Computed values

According to r2SCAN+U, Fe$_{2}$MnLiO$_{4}$ in P1 has a largest local moment of 4.16 μ_B, a saturation magnetization of 0.59 T and an energy of the lowest non-ferromagnetic order relative to the ferromagnetic state of -76 meV per magnetic atom.

At the r2SCAN level, BeLi$_{4}$N$_{2}$ in R-3m shows a crystal density of 1.66 g/cc, an E$_{compound}$ − E$_{competing}$ phases of -14 meV atom⁻¹ and a cohesive energy E$_{c}$ of 3.51 eV atom⁻¹.